Simulation summary

crystal & system & theory & remark & net GPC (Mo, 300 °C) [atoms/nm²] & net GPC (Mo, 400 °C) [atoms/nm²] \\
\hline
thermally driven ALD of Mo on Mo(110) with molybdenum 2,4-pentanedionate, Mo(C5H7O2)3, followed by HCOOH & doses: 10 Pa for 2 s then 100 Pa for 10 s, with 5 s purges, acac: acetylacetonate & a mean-field microkinetic model on optB88-vdW//rev-vdW-DF2 (worse than guessing on published processes) & this model missed its lab check; the precursor already loosens a ligand as it lands; the model has no sink for the precursor's carbon, so any that stays limits growth; saturation is unsure, as dense layers rebuild the surface; self-limited growth, with solid MoO2 favoured & 0.90 & 1.2 \\